SiC (space group F-43m), interstitial Na at the C core of the 90° Shockley partial, Burgers vector 1/6⟨112⟩, line along ⟨110⟩, glide plane (111), core structure: glide set, with the double-period reconstruction, one defect per 12.3 Å of line by r²SCAN => distance between sodium and its closest atom in the bulk, charge +1 1.99 angstrom, net charge on the sodium atom from Löwdin population analysis, for the bulk defect with total charge +1 0.80 e
CdTe (space group F-43m), Na on Cd's site at the perfect screw dislocation, Burgers vector 1/2⟨110⟩, line along ⟨110⟩, core structure: shuffle set, in the middle of a six-membered ring, one defect per 18.5 Å of line by r²SCAN => distance between sodium and its closest atom in the bulk, charge -1 2.95 angstrom, net charge on the sodium atom from Löwdin population analysis, for the bulk defect with total charge -1 0.60 e